Simulation summary

When Ag2CaSSe3Si in P1 is calculated with MACE-MPA-0 (machine-learned potential) (remark: doubtful: the cell and its end members may not have kept one structure), the alloy formation enthalpy from the I222 parent compounds CaAg2SiSe4 and CaAg2SiS4 is 2.136 meV/atom.